r2SCAN + T-matrix and Boltzmann transport gives a fluorine-for-oxygen substitution (F_O) in IGZO (R3m, #160) (ordered cell, site: O (nearest neighbors 1 Ga, 3 Zn), charge state: +1, defect conc.: 1e20 cm^-3, carrier scattering excluded) (remark: this method missed its lab check on dopants that give free carriers; the defect's scattering is probably a little low; the real, disordered material conducts heat much less well) a mode-averaged phonon-defect scattering rate at ν = 0.5 THz of 0.0089 ns⁻¹ and a mode-averaged phonon-defect scattering rate at ν = 1 THz of 0.26 ns⁻¹.